Computed values

| Formula | Symmetry | System | Functional | Remark | Result |
|---|---|---|---|---|---|
| monoclinic La₂PPd₂Pt₆ | #8 | neutral interstitial La, 33-atom cell | DFT-HSE06 | - | mean density of states in a window of roughly ±0.4 eV centred on E_F 0.336 states/eV per atom |
| orthorhombic ReS₄Sn | #51 | ultrathin sheet, 2 layers | r2SCAN+rVV10 | - | mean density of states in a window of roughly ±0.2 eV centred on E_F 0.389 states/eV per atom |
| monoclinic Ge₃Mo₂Si₃W | #8 | - | rev-vdW-DF2 | - | mean density of states in a window of roughly ±0.4 eV centred on E_F 0.182 states/eV per atom |
| monoclinic AlAs₄GaIn₂ | #6 | O incorporated on the As sublattice (next to 1 Ga and 3 In), 1 in 16 | r2SCAN+D3(BJ)-ATM | doubtful: it includes the strain energy of another functional's geometry | ΔE_sub -1.17 eV |
| Li2TlMnBr6 | P-1 | (100) surface, 10.4 Å film | DFT-HSE06 | doubtful: the cells may differ in a second way, such as a distortion that only some of them made, so their differences needn't come from the stated change | electron affinity (EA) 6.21 eV |
| 3R-silver indium oxide | - | Pd incorporated on the In sublattice, 1 in 7 | PBE0 | - | net spin magnetic moment per cell 1 μB; largest atomic spin magnetic moment 0.718 μB |
| tetragonal AsTeU | #129 | (100) surface plane, 4.1 Å film | SCAN+rVV10 | - | magnetization M 0.33 Bohr magnetons per atom |
| tetragonal Au₄Pd₃Y | #139 | - | DFT-PBEsol | - | bulk modulus K 157 GPa |